Simulation summary

LAK on r2SCAN geometries predicts that an H atom (neighbours Ga at 1.76 Å (which has 5 O), In at 2.02 Å (5 O); nearest O at 2.46 and 2.56 Å) at an O vacancy holding one H (charge -1; as H on metal; the missing O was bonded to 2 In and 1 Ga; nearest metals Zn at 1.5 Å, In at 1.9 Å, Zn at 2.1 Å, Zn at 2.6 Å and Ga at 3.0 Å) in amorphous InGaZnO4 cooled from the melt at 270 K/ps (remark: such values missed their lab check, which had only other elements; a learned potential made the glass; metals trap two of the electrons, and in HSE06 such forms are almost never as stable as charge +1; includes a lasting rearrangement of the glass) has a nuclear quadrupole coupling constant C_Q of ²H of 0.062 MHz and an asymmetry parameter η of the electric field gradient tensor of 0.03.